Calculated properties

| crystal | method | remark | length of the breaking Zr-I bond in the transition state [Å] | Al···I distance in the TS geometry (bond making) [Å] | magnitude of the imaginary frequency at the transition state in the rigid-slab approximation [cm-1] | net adsorbate charge at the transition state from Bader analysis [e] | zero-point energy correction to the forward activation energy [eV] |
|---|---|---|---|---|---|---|---|
| the reaction Al(N(CH3)2)3* + ZrI4* → Al(N(CH3)2)3I* + ZrI3* on Al-terminated D023-ZrAl3(110) | rev-vdW-DF2 | a lower path, on which other bonds change too, may exist | 4.65 | 3.10 | 56 | -1.71 | 0.01 |